Calculated properties

Crystal, Space group, Case, Functional, Result, experimental value
Cd1 In4 P4 Se1, R3m, -, r²SCAN+rVV10, atomic volume 26.0 A^3/atom, -
H6 Hf1 Sc2, P-3m1, -, "Meep, on r²SCAN+D4", wire-grid polarisation extinction ratio for 248 nm light 19.0 dB; transmittance of the wire-grid polariser at a wavelength of 248 nm 43 %, -
Zn4SiO6, P3, "temperature: 300, bands: hse06, carriers: electrons, doping: 19", strained cells' stresses (r²SCAN), longitudinal elastic constant cl (input to AMSET) 157 GPa, -
calcium metaborate(II), -, -, DFT (r2SCAN), formation enthalpy -2.93 eV atom⁻¹, "CaB2O4 (orthorhombic, Pbcn): formation enthalpy -2031 kJ/mol"
ordered Ta0.5Nb0.5O2, Cmmm, -, "r²SCAN, with independent particles", 193 nm k value of the film 1.44; 193 nm refractive index (RI) of the film 2.11; thickness for OD 3 at 193 nm 73 nm, -
Bi1 Cu1 O2, Pbca, -, r²SCAN+U, net spin moment 0.00 μ_B/atom, -
ordered Ga0.25Al0.75N, R3m, "temperature: 300, grain: 20", Boltzmann equation in r²SCAN, "direction-averaged lattice contribution to the thermal conductivity at 300 K from Boltzmann transport theory at the r2SCAN level 137.22 W/m·K; minimum over directions of the lattice thermal conductivity κl at 300 K from r2SCAN Boltzmann transport 75.39 W/m·K; anisotropy factor κ_lat(max)/κ_lat(min) at T = 300 K from the BTE with the r2SCAN meta-GGA 2.23; mean fractional phonon linewidth at T = 300 K from r²SCAN Boltzmann transport calculations 0.22 %; Wigner coherence term as a fraction of the total lattice thermal conductivity at 300 K (r2SCAN, Boltzmann transport) 1.07 %; average lattice thermal conductivity at 300 K for a grain size of 20 nm (r2SCAN) 21.0 W/m·K", -
Au4 Ga1 Pt2, I4/mmm, -, "phonons alone in r²SCAN, at 300 K", mean free path of conduction electrons at 300 K with the r2SCAN meta-GGA 25.1 nm, -
Os3 Ru1, P6_3/mmc, (0001) surface, DFT (r2SCAN), surface energy γ 3.07 J/m^2, -
Ca2 Lu1 N4 Ta1, P2/c, (121) surface, DFT (r2SCAN), surface energy γ 0.98 J/m^2, -
Pb3Hf2S7, Cmc21, -, r²SCAN+rVV10, bulk modulus 61 GPa, -
In4S5, R-3m, -, DFT (r2SCAN), bulk modulus 35 GPa, -
B1 Li1 Lu2 O5, Pbam, (010) surface, DFT (r2SCAN), surface energy γ 1.11 J/m^2, -
ordered Hg0.5Zn0.5Te, Pna2_1, -, r²SCAN's bands fitted to HSE06's (with spin-orbit coupling), bandgap of the input band structure (HSE06 with SOC) 0.74 eV, -
Ba2 Ir1 O3, Immm, -, DFT (r2SCAN), modulus of elasticity in shear 52 GPa; E-modulus 134 GPa, -
Ca1 F3 In1, R3m, -, an optimally tuned hybrid (PBE-based), tuned short-range exact-exchange admixture 52.3 %; spread of the WF selected for tuning 3.92 Å², -